Hf(OiPr)4 adsorbed on amorphous SiO2 with 4.1 Si-CH3 per nm², coverage 0.34 per nm², reacted: split into HfC9H21O3 (on O) and C3H7O (on Si), 1 Hf-O bond opened | RPBE-D3//r2SCAN+rVV10 (remark: not checked against measurements; one small patch, and a learned potential made the glass; counts from the monomer, though the vapour can be largely dimers; other products may be lower) | reactive adsorption energy E_ads vs. gas-phase adsorbate (more negative = stronger binding) -1.57 eV